Simulation summary

Crystal  Space group  Functional  Result
monoclinic FeNa2O3  #5  r2SCAN+U  V/N 10.7 Å³ per atom
trigonal CuScSe2  #156  r2SCAN meta-GGA  E_form -1.28 eV/atom
rhombohedral Cl6MoRu  #146  r2SCAN+U  calculated energy gap 0.66 eV
monoclinic Be5H12K2  #8  r2SCAN meta-GGA  calculated energy gap 3.07 eV